Calculated properties

At the HSEsol level, MnTe (P6_3/mmc) (external pressure of 6 GPa) shows a total magnetic moment per atom of 0.00 μB/atom.

At the PBEsol level, FePdNi2 (Pmm2) (sheared by +0.75% between the [010] and [100] axes) shows a total magnetic moment per atom of 1.15 μB/atom.

According to PBEsol, MnCo (P4/mmm) has a total magnetic moment per atom of 0.00 μB/atom.

According to PBE+U, BaBe2FeO4 (P-62c) has a total magnetic moment per atom of 0.50 μB/atom.

At the r2SCAN+rVV10 level, BiVSe4 (P-6m2) shows a total magnetic moment per atom of 0.17 μB/atom.

According to PBE, FeO (P42/mmc) (on the lattice of CuO) has a total magnetic moment per atom of 1.34 μB/atom.

According to SCAN, MnFe2Pd3 (P4/mmm) (+4.5% shear strain between [001] and [100]) has a total magnetic moment per atom of 1.92 μB/atom.

At the WC level, BiRuSc2O6 (R3) (at 5 GPa) shows a total magnetic moment per atom of 0.10 μB/atom.

According to LDA, ScVW (Imma) has a total magnetic moment per atom of 0.00 μB/atom.

According to PBEsol, ReCl6 (R-3) (at 2 GPa) has a total magnetic moment per atom of 0.14 μB/atom.

At the optB88-vdW level, MnGa (P4/mmm) (lattice parameters set to TiGa values) shows a total magnetic moment per atom of 1.46 μB/atom.

At the PBEsol level, Mn2PI (R-3m) (remark: not the ground state) shows a total magnetic moment per atom of 1.32 μB/atom.

According to PBEsol, Mo2CrN3 (P-3m1) (external pressure of 1.5 GPa) has a total magnetic moment per atom of 0.45 μB/atom.

According to PBE, CoSi (Pm-3m) (lattice parameters set to RuSi values) has a total magnetic moment per atom of 0.41 μB/atom.

According to r2SCAN, Fe6GeO8 (Cc) has a total magnetic moment per atom of 0.00 μB/atom.

According to PBEsol, a freestanding sheet of VSeTe (+3% in-plane uniaxial strain perpendicular to the shortest lattice vector) has a total magnetic moment per atom of 0.30 μB/atom.

According to r2SCAN, SrCoSn2O6 (C2/c) has a total magnetic moment per atom of 0.30 μB/atom.

According to r2SCAN, MnFeNi6 (P4/mmm) has a total magnetic moment per atom of 1.34 μB/atom.

At the PBEsol level, EuZnSn (Immm) (lattice parameters set to EuZnGe values) shows a total magnetic moment per atom of 2.33 μB/atom.

According to RPBE, Fe2ScIn3S8 (R-3m) has a total magnetic moment per atom of 0.57 μB/atom.

According to LDA, CoNi2Cu3 (Pmmm) has a total magnetic moment per atom of 0.43 μB/atom.

At the PBEsol level, Hf2NbVN4 (C2/m) (under uniaxial strain of -1.6% in the [010] direction) shows a total magnetic moment per atom of 0.04 μB/atom.

At the HSE03 level, CuV2S4 (Fd-3m) shows a total magnetic moment per atom of 0.43 μB/atom.

According to r2SCAN, MnSn9O20 (C2/m) has a total magnetic moment per atom of 0.10 μB/atom.